DFT results

PBEsol, with the gap widened to HSE06's gives LiCd2InS4 (Cm) an electronic dielectric constant with a scissor shift to the HSE06 band gap of 4.8 and a static relative permittivity εr with the bandgap opened to match HSE06 of 8.5.
r2SCAN+U+rVV10 predicts that NiMgLa₂O₆ (C2/m) has a mean atomic volume of 11.3 Å³/atom.
r2SCAN, at 300 K with vibrations predicts that HfBa₂O₄ (I4/mmm) has a phonon-corrected volume V at 300 K from the r2SCAN meta-GGA of 16.90 Å³/atom.
r2SCANh, of the electrons alone, at long wavelengths predicts that chalcopyrite NaPN₂ (I-42d) has a Δn of 0.014 and an index of refraction of 1.918.